Calculated properties

## Au8InSn2 (C2/m), -0.75% biaxial strain in the (001) plane
PBEsol results
maximum first-shell Au–neighbour separation r_max: 3.193 angstrom
perpendicular strain ε_⊥ along the (001) normal: 1.480 %

## MnAu2Ag6 (No. 2), +1% uniaxial deformation along [100]
PBEsol results
maximum first-shell Au–neighbour separation r_max: 2.930 angstrom
mean transverse normal strain: -0.404 %